DFT results

Task: estimate the r²SCAN result for cubic Laves phase ErAl2.
Answer: elastic constant C44 64.56 GPa, maximum spin magnetic moment on a single atom 3.022 Bohr magnetons, Poisson's ratio νH in the Hill approximation 0.173, polycrystalline longitudinal sound velocity 5.314 km s⁻¹, polycrystalline transverse sound velocity 3.343 km s⁻¹ and Debye characteristic temperature from elastic data 406.0 K
In experiments on it, the ordered moment is 8.3 μB (C15, for Er, neutron diffraction).

Q: What does SevenNet-l3i5 (machine-learned potential) give for Fe4Co3 [R3]?
A: The elastic constant C44 is 60.23 GPa, the Poisson's ratio νH in the Hill approximation is 0.384, the polycrystalline longitudinal sound velocity is 6.503 km s⁻¹, the polycrystalline transverse sound velocity is 2.819 km s⁻¹ and the Debye characteristic temperature from elastic data is 418.9 K.

Task: estimate the PBEsol+D3(BJ)+SOC result for CuAu-ordered Ga2AsSb (remark: doubtful).
Answer: elastic constant C44 43.59 GPa, Poisson's ratio νH in the Hill approximation 0.270, Vickers hardness (empirical model) 5.232 GPa, polycrystalline longitudinal sound velocity 4.415 km s⁻¹, polycrystalline transverse sound velocity 2.479 km s⁻¹ and Debye characteristic temperature from elastic data 281.8 K

Q: What does MACE-MPA-0 (machine-learned potential) give for tetragonal TiNbRu2 [P4/mmm]?
A: The elastic constant C44 is 57.52 GPa, the Poisson's ratio νH in the Hill approximation is 0.352, the polycrystalline longitudinal sound velocity is 5.840 km s⁻¹, the polycrystalline transverse sound velocity is 2.789 km s⁻¹ and the Debye characteristic temperature from elastic data is 376.4 K.

Task: estimate the PBEsol result for rock-salt ZrC [Fm-3m].
Answer: elastic constant C44 155.6 GPa, Drude plasma energy ħω_p averaged over directions 3.164 eV, direction-averaged ρλ 31.52 10⁻¹⁶ Ω m², Poisson's ratio νH in the Hill approximation 0.209, polycrystalline longitudinal sound velocity 8.312 km s⁻¹ and polycrystalline transverse sound velocity 5.043 km s⁻¹
Experimentally, it has a C44 of 159.3 GPa (rock salt, single crystal), a Poisson's ratio of 0.191 and a longitudinal speed of sound of 8.24 km/s (298 K).

Q: What does PBE give for LiZnAs [F-43m] (on the lattice of LiZnP)?
A: The elastic constant C44 is 58.12 GPa, the Poisson's ratio νH in the Hill approximation is 0.260, the polycrystalline longitudinal sound velocity is 5.449 km s⁻¹, the polycrystalline transverse sound velocity is 3.102 km s⁻¹ and the Debye characteristic temperature from elastic data is 408.8 K.

Q: What does SevenNet-0 (machine-learned potential) give for InScGaAlS6 [R3]?
A: The elastic constant C44 is 23.45 GPa, the Poisson's ratio νH in the Hill approximation is 0.352, the polycrystalline longitudinal sound velocity is 5.464 km s⁻¹, the polycrystalline transverse sound velocity is 2.609 km s⁻¹ and the Debye characteristic temperature from elastic data is 322.0 K.

Task: estimate the PET-OMat-S (machine-learned potential) result for hexagonal TiWNS [P-6m2].
Answer: elastic constant C44 66.80 GPa

Task: estimate the PET-OMat-S (machine-learned potential) result for rhombohedral Sc2RuFeO6 [R3].
Answer: elastic constant C44 57.10 GPa, Poisson's ratio νH in the Hill approximation 0.354, polycrystalline longitudinal sound velocity 7.033 km s⁻¹, polycrystalline transverse sound velocity 3.345 km s⁻¹ and Debye characteristic temperature from elastic data 499.0 K

Q: What does PET-OMat-S+D3(BJ) (machine-learned potential) give for rhombohedral Li2ZrSeO6 [R3]?
A: The elastic constant C44 is 100.5 GPa, the Poisson's ratio νH in the Hill approximation is 0.238, the polycrystalline longitudinal sound velocity is 7.462 km s⁻¹, the polycrystalline transverse sound velocity is 4.377 km s⁻¹ and the Debye characteristic temperature from elastic data is 670.9 K.

Q: What does PET-OMAD-S (machine-learned potential) give for hexagonal CdO [P6_3/mmc]?
A: The elastic constant C44 is 9.31 GPa.

Task: estimate the MACE-MPA-0 (machine-learned potential) result for trigonal Sc4GaAlAs6 [P3m1].
Answer: elastic constant C44 11.22 GPa

Q: What does MACE-MPA-0 (machine-learned potential) give for rhombohedral TaCr3Si4 [R3]?
A: The elastic constant C44 is 88.44 GPa, the Poisson's ratio νH in the Hill approximation is 0.297, the polycrystalline longitudinal sound velocity is 6.588 km s⁻¹, the polycrystalline transverse sound velocity is 3.539 km s⁻¹ and the Debye characteristic temperature from elastic data is 494.2 K.

Q: What does PBEsol give for cubic Hf [Fm-3m]?
A: The elastic constant C44 is 68.06 GPa.

Task: estimate the SevenNet-l3i5 (machine-learned potential) result for TiTaCo6 [P4/mmm].
Answer: elastic constant C44 86.11 GPa, Poisson's ratio νH in the Hill approximation 0.351, polycrystalline longitudinal sound velocity 5.154 km s⁻¹, polycrystalline transverse sound velocity 2.469 km s⁻¹ and Debye characteristic temperature from elastic data 362.0 K

Q: What does SevenNet-l3i5 (machine-learned potential) give for rhombohedral Zn5SSe2Te2 [R3m]?
A: The elastic constant C44 is 17.06 GPa.

Task: estimate the SevenNet-l3i5 (machine-learned potential) result for hexagonal Ta4V2C3N3 [P-62m].
Answer: elastic constant C44 104.8 GPa

Task: estimate the PET-OMat-S (machine-learned potential) result for delta-WN [P-6m2].
Answer: elastic constant C44 87.29 GPa, Poisson's ratio νH in the Hill approximation 0.337, polycrystalline longitudinal sound velocity 5.922 km s⁻¹, polycrystalline transverse sound velocity 2.938 km s⁻¹ and Debye characteristic temperature from elastic data 450.2 K

Task: estimate the PET-OMat-S (machine-learned potential) result for trigonal Ga5InP6 [P3m1].
Answer: elastic constant C44 39.63 GPa, Poisson's ratio νH in the Hill approximation 0.244, Vickers hardness (empirical model) 6.710 GPa, polycrystalline longitudinal sound velocity 5.636 km s⁻¹, polycrystalline transverse sound velocity 3.281 km s⁻¹ and Debye characteristic temperature from elastic data 388.1 K

Q: What does MACE-MPA-0 (machine-learned potential) give for rhombohedral Sr2LaRuO6 [R-3]?
A: The elastic constant C44 is 30.23 GPa.

Q: What does rigid-ion Morse (force field) give for rhombohedral MgTiO3 [R-3] (at the lattice parameters of MgSiO3)?
A: The elastic constant C44 is 108.7 GPa.

Task: estimate the PET-OMAD-S (machine-learned potential) result for Zn2SSe [R3m].
Answer: elastic constant C44 26.24 GPa, Poisson's ratio νH in the Hill approximation 0.307, polycrystalline longitudinal sound velocity 4.763 km s⁻¹, polycrystalline transverse sound velocity 2.515 km s⁻¹ and Debye characteristic temperature from elastic data 304.6 K

Q: What does MACE-MPA-0 (machine-learned potential) give for LuCu2InO4 [P-3m1]?
A: The elastic constant C44 is 17.94 GPa, the Poisson's ratio νH in the Hill approximation is 0.363, the polycrystalline longitudinal sound velocity is 4.911 km s⁻¹, the polycrystalline transverse sound velocity is 2.279 km s⁻¹ and the Debye characteristic temperature from elastic data is 312.4 K.

Task: estimate the SevenNet-0 (machine-learned potential) result for rhombohedral TaSi7C8 [R3m].
Answer: elastic constant C44 86.94 GPa, Poisson's ratio νH in the Hill approximation 0.281, polycrystalline longitudinal sound velocity 8.739 km s⁻¹, polycrystalline transverse sound velocity 4.821 km s⁻¹ and Debye characteristic temperature from elastic data 721.4 K